thermal ALD of NiAl on Al-terminated NiAl(100) from NiCp(NO), then AlCl3, then H2, doses: 10 Pa for 2 s then 100 Pa for 10 s then 100 Pa for 10 s, with 5 s purges by a mean-field microkinetic model on RPBE//rev-vdW-DF2 (worse than guessing on published processes) (remark: this model missed its lab check; growth from the precursor alone may be false; the precursor already loosens a ligand as it lands; the model has no sink for the precursor's carbon, so any that stays limits growth; saturation is unsure, as dense layers rebuild the surface; no growth of NiAl, with solid AlN favoured; that may be false, as this functional puts deposition too far uphill; not yet steady) → net growth per cycle (GPC) of Al at 200 °C 0.00 atoms/nm², net growth per cycle (GPC) of Ni at 200 °C 0.00 atoms/nm²
thermal ALD of RuAl on Al-terminated RuAl(100) from RuH2(PF3)4, then Al(CH3)3, doses: 10 Pa for 2 s then 100 Pa for 10 s, with 5 s purges by a mean-field microkinetic model on optB88-vdW//rev-vdW-DF2 (worse than guessing on published processes) (remark: this model missed its lab check; growth from the precursor alone may be false; the cycles deposit an excess of the co-reactant's metal, with solid AlP favoured; the co-reactant alone keeps depositing its own metal; not yet steady) → net growth per cycle (GPC) of Al at 400 °C 2.8 atoms/nm², net growth per cycle (GPC) of Ru at 400 °C 0.00 atoms/nm²
thermal ALD of CuAl on Al/Cu-terminated η2-CuAl(001) (axes b < c < a) from [Cu(Me-amd)]2, then Al(CH3)2Cl, then H2, doses: 10 Pa for 2 s then 100 Pa for 10 s then 100 Pa for 10 s, with 5 s purges, Me-amd: N,N'-dimethylacetamidinate by a mean-field microkinetic model on optB88-vdW//rev-vdW-DF2 (worse than guessing on published processes) (remark: this model missed its lab check; growth from the precursor alone may be false; the precursor already loosens a ligand as it lands; the model has no sink for the precursor's carbon, so any that stays limits growth; saturation is unsure, as dense layers rebuild the surface; self-limited growth, off the film's composition, with solid C favoured; the amount may depend on the film's assumed reach; growth that counts as self-limited may still rise with the dose) → net growth per cycle (GPC) of Al at 300 °C 1.1 atoms/nm², net growth per cycle (GPC) of Cu at 300 °C 3.2 atoms/nm²
thermal ALD of CuAl2 on Al/Cu-terminated θ-CuAl2(101) from Cu(hfac)2, then Al(N(CH3)2)3, then H2, doses: 10 Pa for 2 s then 100 Pa for 10 s then 100 Pa for 10 s, with 5 s purges, hfac: hexafluoroacetylacetonate by a mean-field microkinetic model on rev-vdW-DF2 (worse than guessing on published processes) (remark: this model missed its lab check; the precursor already loosens a ligand as it lands; the model has no sink for the precursor's carbon, so any that stays limits growth; saturation is unsure, as dense layers rebuild the surface; no growth of CuAl2, with solid Al2O3 favoured; that may be false, as this functional puts deposition too far uphill; the co-reactant alone keeps depositing its own metal) → net growth per cycle (GPC) of Al at 400 °C 0.0076 atoms/nm², net growth per cycle (GPC) of Cu at 400 °C 0.00 atoms/nm²